Relaxed structures from a DFT study of interstitial O near the interface of amorphous HfO2 on amorphous Al2O3

They can include metastable forms and reference structures, such as a clean host or a free molecule. Learned potentials proposed many of the starting structures, and made any amorphous part.

A periodic cell (Al52Hf40O159, charge -2), relaxed in r2SCAN:
251
Lattice="11 0 0 0 11 0 0 0 23.3476" pbc="T T T"
Al 7.778 5.737 0.01
O 0.747 4.531 0.134
Hf 0.035 6.568 0.261
Hf 1.188 9.52 0.313
Hf 4.684 2.316 0.438
O 2.409 0.189 0.48
O 9.66 3.094 0.491
O 3.748 5.458 0.495
O 7.107 7.259 0.635
Hf 8.157 1.855 0.8
Hf 4.504 10 0.942
O 1.739 7.623 1.136
O 10.018 8.225 1.147
Hf 8.041 8.959 1.085
O 4.42 7.832 1.295
O 8.592 10.991 1.435
O 0.978 1.953 1.646
O 7.47 4.966 1.597
Hf 5.348 5.827 1.837
O 6.295 9.844 1.782
O 5.045 3.76 1.944
O 4.376 1.15 1.985
O 10.168 5.635 1.998
Hf 0.048 3.776 2.147
O 0.833 9.906 2.303
O 7.011 1.757 2.557
O 3.384 9.931 2.584
Hf 2.318 0.731 2.729
O 1.625 4.424 3.009
Hf 2.881 7.989 3.045
Hf 10.627 8.398 3.144
O 8.415 9.06 3.158
O 3.876 6.263 3.272
Hf 8.41 5.266 3.361
Hf 7.342 10.912 3.386
O 9.523 3.475 3.522
O 6.563 6.462 3.469
Hf 5.278 2.612 3.651
O 1.138 7.231 3.658
O 3.465 1.811 4.113
O 9.404 6.979 4.149
O 7.061 3.942 4.319
O 8.956 0.571 4.438
O 1.215 0.882 4.391
O 4.493 4.201 4.591
Hf 2.596 5.135 4.598
Hf 7.437 7.941 4.727
O 6.298 9.732 4.669
O 3.198 8.567 4.895
O 10.733 9.182 4.969
O 6.463 1.499 5.08
Hf 8.368 2.499 5.054
Hf 10.743 0.135 5.47
O 1.891 3.496 5.545
Hf 5.692 5.543 5.611
O 7.737 6.017 5.676
O 5.755 7.58 5.858
O 1.286 6.028 5.99
Hf 4.613 9.27 6.016
O 4.169 0.257 6.062
Hf 2.631 1.626 6.087
O 10.025 5.051 6.093
Hf 10.513 7.162 6.058
O 10.248 2.077 6.182
O 8.529 8.624 6.207
O 3.77 5.944 6.282
O 1.397 0.028 6.764
O 8.05 3.151 6.899
O 4.35 2.807 7.019
Hf 0.616 4.108 7.013
Hf 5.614 1.214 7.252
O 0.876 8.191 7.268
O 9.87 10.628 7.39
O 7.692 0.806 7.536
O 6.244 5.015 7.48
Hf 8.396 5.083 7.453
Hf 2.55 6.901 7.621
Hf 7.892 9.816 7.627
O 5.863 10.053 7.657
O 1.621 2.406 7.812
O 9.523 6.91 7.788
O 3.656 8.68 7.797
Hf 9.399 1.776 8.109
Hf 0.623 9.926 8.302
O 10.055 3.777 8.393
O 1.422 5.322 8.363
O 3.927 0.724 8.647
Hf 4.888 4.059 8.703
O 6.025 2.336 8.943
O 3.909 5.855 9.008
O 10.959 0.832 9.346
O 8.248 9.2 9.409
Hf 4.288 9.822 9.429
O 8.372 5.43 9.489
Hf 2.278 1.626 9.577
O 2.077 10.352 9.635
O 3.207 3.468 9.694
Hf 9.369 7.326 9.797
O 10.842 8.778 9.845
O 1.969 7.344 9.858
O 8.87 2.211 10.013
Hf 2.329 5.37 10.236
O 5.65 8.368 10.178
O 5.92 10.877 10.379
Hf 9.627 4.087 10.512
O 0.835 3.941 10.55
O 5.637 3.982 10.798
Hf 5.683 1.806 10.868
O 10.448 6.101 11.02
O 3.784 1.443 11.22
Hf 1.415 8.85 11.233
O 3.431 9.146 11.226
Hf 10.214 0.891 11.288
O 8.238 7.691 11.342
Hf 7.278 9.556 11.317
O 1.347 1.485 11.518
O 8.257 0.331 11.742
Hf 4.757 7.697 11.791
O 3.29 6.143 11.984
O 10.262 2.756 12.109
O 8.27 4.39 12.059
Al 6.539 4.727 12.085
O 0.008 10.152 12.072
Al 0.972 3.228 12.157
O 6.311 6.462 12.29
Al 2.779 1.196 12.696
O 6.501 2.059 12.713
Al 10.787 6.246 12.744
O 1.087 7.479 12.842
O 5.739 9.182 12.764
Al 7.789 7.288 13.036
O 0.805 4.831 13.082
Al 8.137 1.26 13.344
O 8.076 9.056 13.263
O 2.142 10.505 13.293
O 2.274 2.888 13.359
O 4.271 0.683 13.644
O 9.185 6.219 13.592
Al 2.617 6.602 13.593
O 9.874 0.747 13.654
O 6.593 4.477 13.897
O 3.587 8.132 13.897
Al 0.352 10.655 13.87
Al 8.384 4.469 13.987
Al 5.675 1.51 14.197
Al 3.674 10.039 14.216
O 8.641 2.746 14.309
O 7.017 0.37 14.492
O 4.404 5.817 14.524
Al 6.873 9.533 14.508
Al 1.55 4.086 14.665
O 6.776 7.391 14.78
O 0.871 1.197 14.933
Al 10.251 2.102 14.897
Al 4.893 7.491 15.043
O 1.959 5.854 15.092
Al 5.398 4.539 15.157
O 10.782 9.633 15.209
O 10.844 3.825 15.302
O 5.167 9.446 15.33
O 5.266 2.71 15.472
O 8.425 5.134 15.811
O 3.156 10.846 15.765
O 8.105 9.226 15.872
Al 2.234 1.347 16.012
O 2.432 3.21 15.978
Al 8.163 7.426 15.997
O 9.923 7.091 16.25
O 9.659 1.234 16.332
Al 10.229 5.19 16.414
Al 9.268 10.446 16.412
Al 0.019 8.467 16.5
O 4.224 7.306 16.695
Al 2.308 6.277 16.817
O 5.841 4.881 16.903
Al 4.366 10.269 16.984
O 1.591 7.928 17.148
Al 5.557 2.329 17.233
O 0.73 5.507 17.326
Al 7.622 4.701 17.355
O 5.401 0.638 17.508
O 7.271 2.869 17.451
O 7.295 7.113 17.526
Al 8.595 1.726 17.61
O 10.349 9.709 17.644
O 8.064 0.074 17.72
O 2.527 1.554 17.728
Al 2.545 3.384 17.768
Al 5.55 7.589 17.826
O 3.184 5.153 17.922
O 9.608 4.407 17.961
O 5.47 9.287 18.05
O 2.943 10.077 18.175
O 4.426 3.139 18.43
Al 4.897 4.951 18.467
Al 6.764 10.358 18.628
Al 2.092 8.676 18.672
O 1.161 3.527 18.925
Al 0.177 5.036 18.997
O 7.626 5.159 19.104
Al 2.687 0.513 19.228
O 9.221 2.1 19.189
O 5.267 6.559 19.187
Al 10.677 10.381 19.243
Al 7.979 7.033 19.285
O 0.854 0.637 19.52
O 9.689 6.983 19.528
O 7.586 8.935 19.465
Al 8.829 3.885 19.612
O 0.685 9.012 19.697
O 1.103 6.279 19.928
O 3.054 7.936 19.921
O 6.692 0.465 20.115
Al 0.978 2.298 20.179
O 2.734 1.996 20.281
O 5.349 4.438 20.284
Al 3.961 3.214 20.394
O 9.45 10.793 20.409
Al 8.272 1.295 20.525
Al 10.997 7.58 20.466
O 3.782 10.664 20.516
O 10.281 4.29 20.552
Al 2.68 6.326 20.752
O 7.831 3.062 20.852
Al 5.718 6.11 20.983
O 7.224 7.048 20.986
O 2.963 4.548 21.094
Al 3.972 8.908 21.122
Al 7.226 8.792 21.174
Al 5.275 0.338 21.259
O 5.053 2.262 21.424
Al 6.379 3.51 21.64
O 5.638 9.407 21.563
O 4.312 6.984 21.701
O 0.466 2.432 21.888
O 0.064 8.114 22.176
Al 9.519 10.648 22.156
O 8.464 1.04 22.302
Al 10.375 3.9 22.347
O 6.409 5.127 22.401
O 1.926 6.366 22.397
O 8.361 9.33 22.43
O 9.431 5.567 22.718
O 3.105 8.983 22.75
Al 2.493 4.585 22.877
O 0.067 10.978 22.874
O 5.174 0.426 23.032
O 2.818 2.824 23.205
Al 1.34 1.574 23.259
O 6.614 2.754 23.287
Al 3.298 7.171 23.344

A periodic cell (Al52Hf40O159, charge +1, net moment 1 μB), relaxed in r2SCAN:
251
Lattice="11 0 0 0 11 0 0 0 23.3476" pbc="T T T"
Al 3.321 7.144 0.032
O 0.762 4.498 0.155
Hf 0.068 6.534 0.251
Hf 1.202 9.471 0.34
Hf 4.698 2.274 0.445
O 9.677 3.072 0.512
O 3.764 5.433 0.546
O 2.431 0.141 0.557
O 7.133 7.25 0.634
Hf 8.176 1.835 0.824
Hf 4.516 9.978 0.992
Hf 8.088 8.926 1.088
O 1.763 7.587 1.187
O 10.071 8.21 1.163
O 4.428 7.8 1.355
O 8.596 10.97 1.488
O 7.49 4.967 1.598
O 0.973 1.905 1.677
Hf 5.383 5.787 1.831
O 6.323 9.801 1.799
O 4.422 1.118 2.022
O 5.073 3.728 1.962
O 10.199 5.627 2.035
Hf 0.056 3.735 2.132
O 0.895 9.836 2.363
O 7.083 1.751 2.664
O 3.459 9.899 2.707
Hf 2.313 0.668 2.75
O 1.663 4.37 2.991
Hf 2.928 7.956 3.093
Hf 10.694 8.286 3.153
O 8.446 9.013 3.176
Hf 8.449 5.257 3.345
O 3.957 6.249 3.379
Hf 7.372 10.855 3.355
O 9.524 3.451 3.521
O 6.605 6.46 3.482
Hf 5.249 2.573 3.658
O 1.209 7.119 3.688
O 3.423 1.782 4.118
O 9.435 6.957 4.195
O 7.051 3.96 4.33
O 1.202 0.804 4.432
O 8.924 0.515 4.518
O 4.453 4.165 4.581
Hf 2.552 5.101 4.555
Hf 7.47 7.933 4.743
O 6.341 9.726 4.731
Hf 8.349 2.473 5.018
O 3.19 8.394 5.038
O 10.764 9.112 4.989
O 6.401 1.554 5.191
Hf 10.72 0.065 5.495
O 1.808 3.487 5.539
Hf 5.714 5.532 5.474
O 7.756 6.017 5.667
O 5.73 7.535 5.845
Hf 2.557 1.588 6.047
O 1.334 6.049 6.035
Hf 4.628 9.256 6.024
O 4.119 0.214 6.084
O 10.047 5.064 6.101
Hf 10.5 7.175 6.124
O 10.27 2.048 6.19
O 8.552 8.564 6.287
O 3.826 5.615 6.59
O 4.202 2.737 6.846
O 1.383 10.993 6.84
O 8.117 3.141 6.879
Hf 0.606 4.116 7.031
Hf 5.583 1.226 7.214
O 6.259 4.922 7.344
O 0.883 8.202 7.33
Hf 8.375 5.086 7.39
O 9.872 10.615 7.434
O 7.665 0.82 7.599
Hf 2.546 6.947 7.576
Hf 7.898 9.828 7.641
O 5.848 10.087 7.691
O 1.589 2.43 7.843
O 9.605 6.829 7.909
O 3.692 8.663 7.852
Hf 9.39 1.794 8.08
Hf 4.62 4.162 8.219
O 10.024 3.825 8.448
O 1.503 5.342 8.4
Hf 0.645 9.94 8.383
O 3.876 0.784 8.685
O 5.846 2.575 8.803
O 3.978 6.023 9.225
O 0.006 0.808 9.383
O 8.418 9.327 9.44
Hf 4.319 9.9 9.435
O 8.219 5.29 9.491
O 7.37 6.503 9.496
Hf 2.204 1.653 9.622
O 3.236 3.54 9.651
O 2.136 10.337 9.779
O 1.93 7.383 9.864
Hf 9.323 7.352 9.901
O 8.86 2.155 10.013
O 10.97 8.658 9.953
O 5.857 8.52 10.059
Hf 2.197 5.203 10.289
O 5.849 0.05 10.433
O 0.836 3.738 10.543
Hf 9.601 3.987 10.587
Hf 5.5 2.097 10.763
Hf 4.838 6.977 10.825
O 5.533 4.151 10.94
O 10.435 6.006 10.989
O 3.626 8.688 11.075
Hf 7.247 9.707 11.136
O 3.676 1.549 11.243
Hf 10.202 0.83 11.309
Hf 1.516 8.918 11.401
O 1.275 1.427 11.622
O 8.488 8.017 11.624
O 8.27 0.317 11.812
O 3.254 6.041 11.897
O 10.194 2.71 12.115
O 8.285 4.425 12.078
O 10.975 10.111 12.123
Al 0.912 3.164 12.236
Al 6.558 4.726 12.184
O 6.279 6.501 12.151
O 6.449 2.127 12.627
Al 2.751 1.21 12.739
Al 10.751 6.266 12.743
O 1.126 7.437 12.797
O 0.701 4.788 13.049
Al 7.573 7.398 13.047
O 6.799 9.139 13.039
O 2.153 10.42 13.185
Al 8.121 1.378 13.33
O 2.279 2.92 13.363
O 4.251 0.643 13.637
O 9.119 6.324 13.587
Al 2.793 6.62 13.578
O 9.84 0.75 13.691
O 6.641 4.571 13.949
Al 0.344 10.677 13.886
Al 8.427 4.564 14.042
O 3.578 8.207 13.973
Al 5.616 1.597 14.132
O 8.663 2.82 14.306
Al 3.602 10.02 14.273
O 4.413 5.865 14.424
O 7.007 0.536 14.519
Al 1.554 4.112 14.673
Al 6.832 9.776 14.697
O 6.796 7.312 14.775
O 0.901 1.204 14.868
Al 10.247 2.122 14.921
O 1.996 5.857 15.043
Al 4.931 7.534 15
Al 5.387 4.61 15.156
O 10.848 9.639 15.222
O 10.852 3.838 15.312
O 5.185 9.51 15.319
O 5.208 2.795 15.397
O 8.238 9.213 15.621
O 8.464 5.206 15.832
O 3.083 10.818 15.78
Al 8.224 7.337 15.935
Al 2.214 1.355 16.042
O 2.412 3.207 15.988
O 9.994 7.097 16.236
O 9.689 1.223 16.341
Al 10.275 5.199 16.449
Al 9.351 10.425 16.37
Al 0.086 8.46 16.517
O 4.314 7.315 16.658
Al 2.333 6.274 16.795
O 5.868 4.9 16.889
Al 4.352 10.306 17.013
Al 5.529 2.378 17.164
O 1.654 7.926 17.158
Al 7.649 4.661 17.339
O 0.774 5.505 17.336
O 5.343 0.703 17.387
O 7.269 2.851 17.351
O 7.364 7.183 17.505
Al 8.539 1.662 17.574
O 10.373 9.697 17.645
O 8.036 10.985 17.616
O 2.524 1.556 17.747
Al 2.566 3.397 17.78
Al 5.61 7.61 17.813
O 3.225 5.173 17.896
O 9.639 4.389 17.96
O 5.521 9.323 18.032
O 2.968 10.073 18.207
O 4.441 3.16 18.422
Al 4.93 4.972 18.468
Al 2.132 8.658 18.701
Al 6.854 10.28 18.686
O 1.204 3.54 18.952
Al 0.199 5.036 19.017
O 9.139 2.068 19.15
O 7.64 5.13 19.073
O 5.329 6.579 19.185
Al 10.711 10.38 19.249
Al 2.707 0.511 19.255
Al 8.015 6.995 19.28
O 0.875 0.641 19.547
O 9.73 6.916 19.527
O 7.646 8.888 19.511
Al 8.848 3.857 19.604
O 0.702 8.996 19.697
O 1.134 6.259 19.961
O 3.081 7.917 19.955
O 6.717 0.445 20.106
Al 1.022 2.307 20.205
O 2.774 1.989 20.3
O 5.383 4.435 20.287
Al 4.003 3.207 20.397
O 9.471 10.796 20.406
Al 8.281 1.291 20.548
Al 0.022 7.56 20.468
O 3.797 10.643 20.549
O 10.305 4.237 20.552
Al 2.706 6.306 20.786
O 7.878 3.065 20.902
Al 5.738 6.097 20.997
O 7.276 6.991 21.012
O 3.004 4.528 21.131
Al 7.264 8.734 21.217
Al 3.998 8.89 21.155
Al 5.3 0.309 21.27
O 5.089 2.246 21.443
O 5.678 9.379 21.565
Al 6.405 3.496 21.667
O 4.337 6.964 21.736
O 0.489 2.403 21.914
Al 9.559 10.636 22.149
O 0.101 8.086 22.188
O 8.484 1.011 22.331
Al 10.389 3.863 22.347
O 6.397 5.106 22.441
O 1.952 6.336 22.437
O 8.415 9.306 22.446
O 9.459 5.538 22.732
O 3.132 8.957 22.798
Al 2.517 4.549 22.905
O 0.098 10.951 22.904
O 5.174 0.385 23.052
O 2.829 2.783 23.243
Al 1.351 1.53 23.284
O 6.632 2.723 23.326
Al 7.796 5.729 23.34

A periodic cell (Al52Hf40O159), relaxed in r2SCAN:
251
Lattice="11 0 0 0 11 0 0 0 23.3476" pbc="T T T"
Al 3.315 7.17 0.009
O 0.759 4.528 0.151
Hf 0.056 6.566 0.24
Hf 1.198 9.512 0.341
Hf 4.698 2.309 0.44
O 2.421 0.18 0.534
O 9.674 3.093 0.514
O 3.761 5.462 0.525
O 7.13 7.263 0.636
Hf 8.172 1.856 0.806
Hf 4.526 9.998 0.965
Hf 8.077 8.95 1.084
O 1.752 7.614 1.162
O 10.068 8.246 1.151
O 4.431 7.835 1.319
O 8.604 10.994 1.473
O 7.486 4.976 1.589
O 0.992 1.947 1.683
Hf 5.363 5.829 1.845
O 6.325 9.833 1.795
O 4.408 1.166 2.011
O 5.069 3.769 1.958
O 10.195 5.659 2.02
Hf 0.079 3.782 2.151
O 0.896 9.861 2.358
O 7.064 1.772 2.619
O 3.449 9.944 2.646
Hf 2.353 0.731 2.756
O 1.651 4.413 3.049
Hf 2.903 8.005 3.057
Hf 10.675 8.326 3.15
O 8.454 9.036 3.166
Hf 8.439 5.269 3.329
O 3.913 6.289 3.316
Hf 7.398 10.9 3.362
O 9.553 3.491 3.541
O 6.605 6.465 3.495
Hf 5.287 2.64 3.662
O 1.196 7.172 3.696
O 3.476 1.842 4.137
O 9.428 6.963 4.192
O 7.093 3.978 4.347
O 1.26 0.866 4.448
O 8.966 0.57 4.493
O 4.51 4.239 4.605
Hf 2.6 5.177 4.604
Hf 7.465 7.938 4.73
O 6.36 9.757 4.712
O 3.208 8.536 4.945
O 10.779 9.158 4.978
Hf 8.389 2.521 5.062
O 6.453 1.573 5.16
Hf 10.766 0.109 5.483
O 1.902 3.529 5.577
Hf 5.721 5.561 5.631
O 7.751 6.06 5.765
O 5.756 7.592 5.854
Hf 4.637 9.29 6.002
O 4.175 0.271 6.06
Hf 2.624 1.634 6.098
O 1.317 6.062 6.052
Hf 10.508 7.193 6.108
O 10.28 2.091 6.201
O 10.046 5.101 6.154
O 8.582 8.616 6.22
O 3.81 5.879 6.447
O 1.407 0.026 6.836
O 8.096 3.187 6.921
O 4.344 2.832 6.983
Hf 0.632 4.141 7.019
Hf 5.653 1.248 7.173
O 0.907 8.209 7.328
O 9.895 10.627 7.403
O 7.73 0.829 7.523
O 6.276 5.03 7.525
Hf 8.415 5.12 7.507
Hf 2.561 6.955 7.65
Hf 7.922 9.838 7.583
O 5.879 10.125 7.66
O 1.592 2.439 7.834
O 3.697 8.706 7.825
O 9.568 6.947 7.889
Hf 9.423 1.808 8.1
O 10.063 3.815 8.438
O 1.489 5.349 8.414
Hf 0.625 9.939 8.362
O 3.847 0.809 8.615
Hf 4.881 4.03 8.597
O 6 2.366 8.913
O 4.096 5.895 9.247
O 10.96 0.815 9.383
O 8.409 9.245 9.372
Hf 4.28 9.964 9.384
Hf 2.201 1.665 9.6
O 8.389 5.479 9.575
O 3.209 3.507 9.696
O 2.116 10.362 9.719
Hf 9.415 7.34 9.897
O 0 8.67 9.929
O 8.858 2.206 10.034
O 2.28 7.323 9.95
O 5.782 8.469 9.975
Hf 2.193 5.206 10.289
O 5.878 10.978 10.345
O 0.812 3.716 10.514
Hf 9.597 4.052 10.543
O 5.657 3.993 10.792
Hf 4.471 7.174 10.795
Hf 5.612 1.915 10.877
O 10.609 6.035 10.976
Hf 7.221 9.624 11.029
O 3.733 1.462 11.221
O 3.65 9.019 11.212
Hf 10.181 0.857 11.324
Hf 1.546 8.943 11.339
O 8.275 7.832 11.492
O 1.3 1.402 11.574
O 8.237 0.265 11.761
O 3.261 5.93 11.98
O 6.032 6.51 12.025
O 8.267 4.531 12.103
Al 6.515 4.797 12.065
O 10.97 10.111 12.097
O 10.215 2.733 12.161
Al 0.953 3.113 12.199
Al 2.768 1.152 12.712
O 6.459 2.043 12.713
Al 0.049 6.214 12.668
O 1.242 7.476 12.79
O 0.914 4.744 12.988
Al 7.235 7.456 12.953
O 6.7 9.188 12.958
O 2.113 10.428 13.211
Al 8.08 1.236 13.358
O 2.288 2.808 13.378
O 4.253 0.592 13.634
Al 2.806 6.569 13.613
O 9.808 0.694 13.667
O 9.671 5.922 13.777
O 6.577 4.604 13.863
Al 0.32 10.633 13.884
Al 8.369 4.422 14.003
O 8.709 6.99 13.975
O 3.522 8.191 14.006
Al 5.606 1.51 14.205
O 8.587 2.714 14.306
Al 3.549 10.011 14.288
O 4.36 5.851 14.507
O 6.977 0.419 14.557
Al 1.564 4.064 14.658
Al 6.743 9.641 14.709
O 6.567 7.494 14.771
O 0.837 1.171 14.89
Al 10.217 2.085 14.888
Al 5.375 4.586 15.139
O 1.948 5.835 15.055
Al 4.794 7.542 15.082
O 10.836 3.797 15.248
O 10.802 9.594 15.214
O 5.219 2.773 15.403
O 5.081 9.538 15.368
O 8.185 9.2 15.641
O 8.396 5.133 15.772
Al 8.196 7.326 15.816
O 3.027 10.835 15.785
Al 2.153 1.349 16.047
O 2.399 3.193 15.991
O 9.644 1.21 16.321
O 9.934 7.059 16.312
Al 10.235 5.179 16.388
Al 9.287 10.415 16.366
Al 0.014 8.432 16.532
O 4.216 7.322 16.732
Al 2.28 6.259 16.806
O 5.826 4.885 16.88
Al 4.309 10.316 17.008
Al 5.506 2.385 17.185
O 1.589 7.908 17.165
Al 7.62 4.681 17.326
O 0.733 5.459 17.311
O 5.3 0.711 17.404
O 7.24 2.857 17.38
O 7.326 7.146 17.439
O 7.998 0.002 17.616
Al 8.52 1.672 17.567
O 10.327 9.705 17.64
O 2.468 1.557 17.755
Al 2.522 3.395 17.786
Al 5.59 7.614 17.808
O 9.586 4.382 17.919
O 3.179 5.166 17.915
O 5.486 9.325 18.027
O 2.93 10.077 18.204
O 4.403 3.161 18.427
Al 4.893 4.977 18.461
Al 2.1 8.655 18.685
Al 6.815 10.29 18.67
O 1.155 3.541 18.954
Al 0.151 5.045 18.998
O 9.144 2.062 19.14
O 7.615 5.141 19.066
O 5.313 6.582 19.176
Al 7.997 6.998 19.238
Al 10.682 10.381 19.239
Al 2.674 0.514 19.257
O 9.713 6.906 19.5
O 7.618 8.886 19.472
O 0.846 0.637 19.566
Al 8.815 3.853 19.58
O 0.671 8.996 19.681
O 1.11 6.261 19.939
O 3.056 7.928 19.942
O 6.697 0.445 20.097
Al 0.989 2.31 20.206
O 2.743 1.998 20.299
O 5.354 4.446 20.277
Al 3.973 3.216 20.39
O 9.44 10.786 20.398
Al 8.263 1.29 20.529
O 10.261 4.247 20.543
Al 10.995 7.56 20.451
O 3.783 10.656 20.536
Al 2.683 6.317 20.765
O 7.833 3.055 20.856
Al 5.73 6.11 20.979
O 7.265 7.008 20.986
O 2.979 4.543 21.117
Al 3.983 8.9 21.136
Al 7.25 8.748 21.19
Al 5.282 0.327 21.259
O 5.066 2.259 21.428
Al 6.384 3.51 21.642
O 5.664 9.393 21.552
O 4.328 6.982 21.715
O 0.477 2.429 21.918
Al 9.541 10.644 22.142
O 0.067 8.095 22.164
O 8.478 1.031 22.311
Al 10.376 3.889 22.348
O 6.4 5.122 22.411
O 1.942 6.363 22.417
O 8.386 9.322 22.434
O 9.448 5.555 22.725
O 3.119 8.982 22.777
Al 2.51 4.58 22.895
O 0.078 10.967 22.895
O 5.178 0.416 23.04
O 2.829 2.818 23.235
Al 1.352 1.57 23.287
O 6.627 2.75 23.302
Al 7.784 5.741 23.335
